Calculated properties

Mn (Fm-3m)
functional: r2SCAN
K0: 309 GPa
measured: Mn (cubic, I-43m): bulk modulus 125 GPa (293 K, adiabatic)

rhombohedral MoS2, at a pressure of 2 GPa
functional: PET-OMat-S+D3(BJ) (machine-learned potential)
softest optical mode frequency at q = 0 (negative if unstable): 287.1 cm⁻¹

trigonal HfSTe (P3m1)
functional: r2SCAN+rVV10
remark: doubtful: it includes the strain energy of another functional's geometry
formation energy per atom: -1.39 eV atom⁻¹

tetragonal Fe5Co4Pd (P4/mmm), biaxial ε∥ = -2%, (001) plane
functional: EAM (force field)
V/N: 11.7 A^3/atom

WMo (Cmmm)
functional: revTPSS
D(E) averaged from about 0.2 eV below to about 0.2 eV above EF: 0.519 states/eV per atom
average electron speed at the Fermi level: 7.784 10⁵ m/s

WC-type MoN (P-6m2), biaxial ε∥ = +1.6%, (0001) plane
functional: r2SCAN
remark: without LO-TO splitting
highest Γ-point phonon frequency: 490 cm⁻¹

monoclinic Zr5CN4 (C2/m), biaxial ε∥ = -0.8%, (100) plane
functional: PET-OMat-S (machine-learned potential)
V/N: 12.2 A^3/atom

orthorhombic HfZrO4 (Pban)
functional: PBEsol
softest optical mode frequency at q = 0 (negative if unstable): 94.53 cm⁻¹
direction-averaged optical dielectric constant: 5.368
orientationally averaged refractive index in the long-wavelength limit: 2.317

trigonal Mg4SeTe3 (P3m1), biaxial ε∥ = +0.75%, (0001) plane
functional: PBE
calculated electronic band gap: 1.97 eV

tetragonal Rb2PbSnBr6 (P4/mmm)
functional: PBE
calculated density: 3.873 g cm⁻³
average nearest-neighbour interatomic distance: 3.193 Å
lattice constant a: 5.939 Å
lattice constant c: 11.87 Å
mean distance d_avg of the 2 nearest atoms from the Br site: 2.969 Å

SnPt2S2Te3Se, two-dimensional structure, εxx = +2.4%, other strain components zero, x ∥ shortest lattice vector
functional: r2SCAN+rVV10
remark: doubtful
electron affinity: 4.21 eV

tetragonal Sr2AlTaO6 (P4/mmm)
functional: PBEsol
calculated electronic band gap: 1.03 eV

trigonal HgZnO2 (P3m1)
functional: HSE06+D3(BJ)
calculated electronic band gap: 0.39 eV

monoclinic VCrSe2 (C2/m), under uniaxial strain of -1.2% in the [010] direction
functional: PET-OMat-S (machine-learned potential)
remark: doubtful
energy difference ΔE with respect to the unstrained lattice: 0.728 meV per atom
σ_uniaxial (tensile > 0): -1.095 GPa

rhombohedral Al7P2As5 (R3m)
functional: PBE
formation energy per atom: -0.52 eV atom⁻¹

trigonal CuMnSe2 (P3m1)
functional: PBE
calculated density: 5.070 g cm⁻³
average nearest-neighbour interatomic distance: 2.425 Å
lattice constant a: 3.973 Å
lattice constant c: 6.625 Å
mean distance d_avg of the 4 nearest atoms from the Mn site: 2.484 Å

cubic CsBr (Pm-3m), fixed CsI cell
functional: optB88-vdW
conduction-band effective mass: 0.34 m0

tetragonal CsRbSn2Br6 (P4/mmm), biaxial ε∥ = +3%, (100) plane
functional: PET-OMat-S+D3(BJ) (machine-learned potential)
energy difference ΔE with respect to the unstrained lattice: 10.99 meV per atom
mean in-plane stress σ∥ (positive = tensile): 1.385 GPa

trigonal TiMo2CN2 (P-3m1)
functional: vdW-DF-cx
D(E) averaged from about 0.2 eV below to about 0.2 eV above EF: 0.482 states/eV per atom

rhombohedral TiWVC2 (R3m), biaxial ε∥ = +3.6%, (0001) plane
functional: PET-MAD-S 1.6 (machine-learned potential)
V/N: 11.6 A^3/atom

monoclinic SnGe2STe2 (Cm), under uniaxial strain of +2% in the [010] direction
functional: MACE-MPA-0 (machine-learned potential)
energy difference ΔE with respect to the unstrained lattice: 1.218 meV per atom
σ_uniaxial (tensile > 0): 0.718 GPa

tetragonal Zr2CrB2 (P4/mbm)
functional: PBE
remark: not the ground state; without LO-TO splitting
highest Γ-point phonon frequency: 660 cm⁻¹

monoclinic Sn2Ge3SiN8 (Cm), under uniaxial strain of -2.4% in the [001] direction
functional: PW91
conduction-band effective mass: 0.18 m0

cubic TaGe (F-43m)
functional: r2SCAN
V/N: 24.6 A^3/atom